DFT results

Task: estimate the r2SCAN result for Cu₃O₄ (space group No. 14).
Answer: shear modulus 49 GPa and Young's modulus E 127 GPa

Task: estimate the r2SCAN+U+rVV10 result for Ca2Cu5O7 (space group P2/m).
Answer: shear modulus 50 GPa and Young's modulus E 133 GPa

Task: estimate the r2SCAN result for TaMn2SiC2 (space group P63/mmc).
Answer: shear modulus 127 GPa and Young's modulus E 304 GPa

Task: estimate the r2SCAN result for MnGeO4 (space group P2/c).
Answer: shear modulus 151 GPa and Young's modulus E 376 GPa

Task: estimate the r2SCAN result for PdMg₂O₄ (space group No. 74).
Answer: shear modulus 64 GPa and Young's modulus E 168 GPa

Q: What does r2SCAN give for V3Ni2Ge (space group Fd-3m)?
A: The shear modulus is 101 GPa and the Young's modulus E is 257 GPa.

Task: estimate the r2SCAN result for Rh₂Ti₃ (space group No. 123).
Answer: shear modulus 37 GPa and Young's modulus E 105 GPa

Task: estimate the r2SCAN result for Mn₄W₂TaB₄ (space group No. 139).
Answer: shear modulus 164 GPa and Young's modulus E 412 GPa